With HSE06, we obtain for hexagonal MgZrAl(10-10) surface (space group P-62m) (d_slab = 13.6 Å) a density of states within about 0.2 eV of the Fermi level of 0.665 states/eV per atom. Calculations on tetragonal Ta2NbGe2(100) surface (space group P4/mbm) (d_slab = 10.2 Å) with LDA yield a density of states within about 0.2 eV of the Fermi level of 0.622 states/eV per atom. Calculations on rock-salt DySe with PBEsol yield a density of states within about 0.2 eV of the Fermi level of 3.364 states/eV per atom, a mean Fermi velocity of 0.739 10⁵ m/s, a spin polarisation near the Fermi level of -91.51 % and a largest spin moment on one atom of 4.466 μB. Calculations on tetragonal Sc4RuAg3 (space group P4/mmm) with r2SCAN+rVV10 yield a density of states within about 0.2 eV of the Fermi level of 0.674 states/eV per atom. Calculations on the (100) surface of Au2SnBi (space group Pmmn) (8.8 Å film) with HISS (remark: doubtful) yield a density of states within about 0.2 eV of the Fermi level of 0.367 states/eV per atom. With r2SCAN, we obtain for the (010) surface of HfW2TiO8 (space group Imm2) (10.2 Å film) a density of states within about 0.2 eV of the Fermi level of 0.283 states/eV per atom. Calculations on orthorhombic BaIn (space group Cmcm) with PBEsol yield a density of states within about 0.2 eV of the Fermi level of 0.410 states/eV per atom. With rMS-RPBEl, we obtain for rhombohedral Li2BaMg2Si2 (space group R-3m) a density of states within about 0.2 eV of the Fermi level of 0.080 states/eV per atom.